First-principles data

Ge₉Si (I4̄m2, tetragonal); PBEsol; bulk modulus B_0: 70 GPa
Ga₄TeSe₂S (P3m1, trigonal); PET-MAD-S 1.6+D3(BJ) (machine-learned potential); bulk modulus B_0: 33 GPa